Calculated properties

LDA run on rhombohedral LuAsO3 (No. 160) finished: shear modulus (Hill average) = 25.60 GPa, Young's modulus (Hill average) = 69.84 GPa, elastic constant C11 = 173.8 GPa, elastic constant C12 = 113.5 GPa, elastic constant C13 = 59.47 GPa